DFT results

We ran RPBE ΔSCF on r2SCAN+rVV10 geometries on a surface Cu atom (bonded to 9 Cu, and to Mo of the adsorbate; level with the adsorbate-free surface's top heavy atom; one of 2 alike) beside the adsorbed product of the step Mo(CO)6 → Mo(CO)5* + CO* on bare Cu(111) (coverage 1.14 per nm²) (remark: its lab check passed, but had no case like this; the product may have lower forms) and found that its Cu 2p3/2 core-level binding energy (CLBE, Fermi-level reference, aligned to one measured peak) is 932.73 eV and its Cu 2p3/2 chemical shift referenced to the substrate's own Cu 2p3/2 line is -0.08 eV.